First-principles data

MgFeF4 (Cmmm), -2.25% uniaxial strain along [001] by DFT-PBE => largest atomic spin magnetic moment 3.699 μB
tetragonal Gd₂SiWO₈ (I4̄, tetragonal) by DFT-r2SCAN => largest atomic spin magnetic moment 6.753 μB
hexagonal MnTe (manganese telluride) (P6₃/mmc, hexagonal) by HSEsol => largest atomic spin magnetic moment 3.817 μB; vs experiment: MnTe (NiAs type, P63/mmc): ordered moment = 5 μB (for Mn)
triclinic LiV₈O₁₃ (P1, triclinic) by DFT-r2SCAN => largest atomic spin magnetic moment 1.900 μB
hexagonal Li₂Cr₃TeO₈ (P6₃mc, hexagonal) by DFT-r2SCAN => largest atomic spin magnetic moment 2.830 μB
orthorhombic Ta₂Fe₂O₆F (Imma, orthorhombic) by PBE+U => largest atomic spin magnetic moment 3.790 μB
tetragonal Sr₂Co₂SnO₇ (P4̄2₁m, tetragonal) by PBE+U => largest atomic spin magnetic moment 2.940 μB
AgCuCr2O4 (C2/m), +6.75% shear strain between [100] and [010] by DFT (LDA) => largest atomic spin magnetic moment 2.716 μB, energy relative to the unstrained structure 3.787 meV per atom, τ 1.660 GPa